First-principles data

phenakite-type lithium selenate by DFT-r2SCAN -> average frequency weighted by the Li partial VDOS 408 1/cm, average frequency weighted by the Se partial VDOS 337 1/cm, average frequency weighted by the O partial VDOS 456 1/cm
orthorhombic ZnCaSrSbAs (Cmc2_1, orthorhombic) by HSE06+SOC -> intrinsic S at 600 K -46 μV/K, intrinsic S at 900 K -52 μV/K
Lu2TiO5 (C2/c) by DFT-r2SCAN (remark: has imaginary modes) -> high-frequency dielectric constant 4.70, optical refractive index 2.17, birefringence magnitude 0.093, reflectance in the transparent region below the gap 0.136, electronic contribution to the polarizability 13.2 Å³ per formula unit, highest polar LO phonon frequency 735 1/cm
Sc6MoO12 (R-3) by DFT-r2SCAN -> mean Sc on-site force constant 241 N/m, mean Mo on-site force constant 501 N/m, mean O on-site force constant 206 N/m
hexagonal Zr5Ge3 (P6_3/mcm, hexagonal) by DFT-r2SCAN -> pressure coefficient of the highest-frequency mode 3.5 cm-1/GPa, −∂ln ν/∂ln V for the topmost phonon mode 1.49, minimum phonon Gruneisen parameter with a low-frequency cutoff of 50 cm-1 0.4, bulk modulus (K) 128 GPa
monoclinic CaAs2 (P2_1/m, monoclinic) by DFT-r2SCAN -> square root of the a-axis mean-square displacement of Ca at 298 K 0.105 Å, r.m.s. amplitude of vibration of calcium parallel to the b axis at 298 K 0.097 Å, rms displacement of Ca along c at 298 K 0.108 Å, square root of the a-axis mean-square displacement of As at 298 K 0.101 Å, r.m.s. amplitude of vibration of arsenic parallel to the b axis at 298 K 0.090 Å, rms displacement of As along c at 298 K 0.113 Å
rhombohedral Cr3AlMn2S8 (R-3m, rhombohedral) by DFT-r2SCAN -> average frequency weighted by the Mn partial VDOS 175 1/cm, average frequency weighted by the Al partial VDOS 279 1/cm, average frequency weighted by the Cr partial VDOS 236 1/cm, average frequency weighted by the S partial VDOS 268 1/cm
cubic sodium hexafluorophosphate (Fm-3m, cubic) by DFT-r2SCAN -> minimum P–F interatomic distance 1.61 Å, minimum Na–F interatomic distance 2.27 Å
orthorhombic Cu2SrGeSe4 (Ama2, orthorhombic), electrons by HSE06+SOC -> Seebeck coefficient (1e+18 cm⁻³ doping, 900 K) -639 μV/K, Seebeck coefficient (1e+19 cm⁻³ doping, 900 K) -441 μV/K, Seebeck coefficient (1e+20 cm⁻³ doping, 900 K) -248 μV/K, Seebeck coefficient (1e+21 cm⁻³ doping, 900 K) -79 μV/K
L12 Ir3Nb, at 300 K by DFT-r2SCAN -> third- to second-order force ratio F3/F2 in percent at classical thermal displacements 12, percentage share of four-phonon interactions in the scattering of heat-conducting phonons 23, percent of lattice heat conduction due to interband phonon tunneling 0.00
hexagonal TlCu(CO3)(OH) (P6_3/m, hexagonal) by r²SCAN+rVV10 (remark: without LO-TO splitting) -> maximum zone-center phonon frequency (no LO-TO splitting) 3767 1/cm
trigonal CBTS (P3_121, trigonal), electrons by r²SCAN+SOC (remark: The undoped crystal's own electrons and holes change the coefficient by 10 μV/K or more up to 10¹⁸ per cm³ at 900 K, and the second set's often at heavier doping and lower temperature too. Those values hang on the gap, and on giving electrons and holes the same relaxation time. r2SCAN usually makes a gap too narrow. HSE06 gives these bands a gap of 1.60 eV) -> Seebeck coefficient (1e+18 cm⁻³ doping, 300 K) -268 μV/K, Seebeck coefficient (1e+19 cm⁻³ doping, 300 K) -106 μV/K, Seebeck coefficient (1e+20 cm⁻³ doping, 300 K) -30 μV/K
hexagonal rubidium magnesium chloride (P6_3/mmc, hexagonal) by r²SCAN+rVV10 -> maximum phonon wavenumber 375 1/cm, average phonon frequency 155 1/cm, Debye temperature from the first moment of the phonon density of states 297 K, largest gap in the vibrational density of states (VDOS) 13 1/cm, phonon zero-point energy EZP 28.8 meV per atom, specific heat at constant volume at 298 K 0.543 J/g·K
Rb-struvite (RbMgPO4·6H2O) by r²SCAN and r²SCAN+rVV10 (remark: has imaginary modes) -> high-frequency dielectric constant 2.27, optical refractive index 1.51, birefringence magnitude 0.003, reflectance in the transparent region below the gap 0.041, electronic contribution to the polarizability 16.4 Å³ per formula unit, highest polar LO phonon frequency 3550 1/cm
BaSr2Ge3O9 (P-1) by DFT-r2SCAN -> E_above_hull 0.0 meV per atom, E_coh per atom 5.38 eV per atom, density ρ 4.82 g/cm³
orthorhombic TiBa2Se3S (Immm, orthorhombic), electrons by r²SCAN+SOC (remark: The undoped crystal's own electrons and holes change the coefficient by 10 μV/K or more up to 10¹⁹ per cm³ at 300 K, up to 10²⁰ at 600 K and up to 10²⁰ at 900 K, and the second set's often at heavier doping and lower temperature too. Those values hang on the gap, and on giving electrons and holes the same relaxation time. r2SCAN usually makes a gap too narrow. HSE06 gives these bands a gap of 0.36 eV) -> Seebeck coefficient (1e+18 cm⁻³ doping, 900 K) -20 μV/K, Seebeck coefficient (1e+19 cm⁻³ doping, 900 K) -25 μV/K, Seebeck coefficient (1e+20 cm⁻³ doping, 900 K) -57 μV/K
tetragonal Cr5MgS8 (I-4m2, tetragonal) by DFT-r2SCAN -> average volume per atom 18 Å³/atom
orthorhombic barium bromoiodide (Pnma, orthorhombic) by r²SCAN+rVV10 -> one-dimensional r.m.s. amplitude of vibration of barium atoms at 0 K 0.043 Å, one-dimensional r.m.s. amplitude of vibration of iodine atoms at 0 K 0.046 Å, one-dimensional r.m.s. amplitude of vibration of bromine atoms at 0 K 0.049 Å
MgSc2SnO6 (R3) by DFT-r2SCAN -> total (electronic + ionic) dielectric constant 14
tetragonal Ag2Sr2TeSeF2 (P4mm, tetragonal) by DFT-r2SCAN -> total (electronic + ionic) dielectric constant 14
hexagonal PbAgSm (P6_3mc, hexagonal), holes by r²SCAN+SOC (remark: The undoped crystal's own electrons and holes change the coefficient by 10 μV/K or more up to 10²⁰ per cm³ at 300 K, up to 10²⁰ at 600 K and up to 10²¹ at 900 K, and the second set's often at heavier doping and lower temperature too. Those values, of which some even have their sign reversed, hang on the overlap, and on giving electrons and holes the same relaxation time. r2SCAN can close a real gap. In the DFT code and without spin-orbit coupling, HSE06 gives these bands no gap) -> Seebeck coefficient (1e+18 cm⁻³ doping, 300 K) -19 μV/K, Seebeck coefficient (1e+19 cm⁻³ doping, 300 K) -19 μV/K, Seebeck coefficient (1e+20 cm⁻³ doping, 300 K) -18 μV/K, Seebeck coefficient (1e+21 cm⁻³ doping, 300 K) 11 μV/K
β-Zr2N2S by DFT-r2SCAN -> VBM shift per unit temperature at room temperature excluding lattice expansion 0.01 meV/K, fixed-lattice zero-point renormalisation of the valence band edge 47 meV, valence band edge shift at room temperature (fixed lattice) 45 meV
orthorhombic AlYC (Cmcm, orthorhombic) by DFT-r2SCAN -> unscreened plasma energy ħω_pl 2.8 eV, r.m.s. band velocity at the Fermi level 0.63 ×10⁶ m/s, sum of the spin-up and spin-down DOS at the Fermi energy 0.12 per eV per atom, total e–ph coupling constant 0.18, λtr 0.18, median phonon energy weighted by α_tr²F(ω)/ω 33 meV
monoclinic vanadium(V) oxide (C2/m, monoclinic), holes by HSE06+SOC -> Seebeck coefficient (1e+18 cm⁻³ doping, 300 K) 745 μV/K, Seebeck coefficient (1e+19 cm⁻³ doping, 300 K) 547 μV/K, Seebeck coefficient (1e+20 cm⁻³ doping, 300 K) 351 μV/K, Seebeck coefficient (1e+21 cm⁻³ doping, 300 K) 166 μV/K